Computed values

Within LDA, a (100)-oriented anatase TiO2/GeO2 superlattice (3 and 1 cation planes in turn, stress-free, space group Pmma, the ideal anatase cell's axes) (remark: the same calculation in PBEsol on the r2SCAN+rVV10 structure missed its lab check) is found to have an optical permittivity along a of 6.08, an optical permittivity along b of 6.09 and an optical permittivity along c of 5.75.

Within LDA, perovskite-phase BaZrO3 with 1 zinc and 2 niobium co-substituted for zirconium in every 8 formula units (lowest arrangement found, stress-free, space group P4/m, pseudocubic axes a ≤ b ≤ c) (remark: the same calculation in PBEsol on the r2SCAN+rVV10 structure missed its lab check) is found to have an optical permittivity along a of 5.11, an optical permittivity along b of 5.07 and an optical permittivity along c of 5.07.